compound; case; functional; remark; isotropic ⁹¹Zr hyperfine coupling a [MHz]
baddeleyite (ZrO₂); point defect Cr_Zr, charge 0, spin 1, about C1 symmetry, nucleus: Zr with 7 O at 2.04 to 2.28 Å, 3.1 Å from the atom with the most spin; r²SCAN on HSE06 geometries; "hardly checked against measurements for such a metal; the isotropic part is numerically unsure by about 3 MHz; the isotropic part lacks core polarization; in a test radical the isotropic part was over 25% off the all-electron value"; -9.26